First-principles data

1. alpha-GeTe (No. 160): r2SCAN meta-GGA volumetric mass density 5.94 g/cm3, energy relative to the most stable decomposition products 36 meV atom⁻¹, cohesion energy 3.10 eV atom⁻¹; vs experiment: density = 6.2 g/cm³ (rhombohedral, low-temperature, experimental density), cohesive energy = 589 kJ/mol (heats of formation)
2. LiCaBS3 (No. 190): r²SCAN+rVV10 volumetric mass density 1.97 g/cm3, energy relative to the most stable decomposition products 106 meV atom⁻¹, cohesion energy 4.57 eV atom⁻¹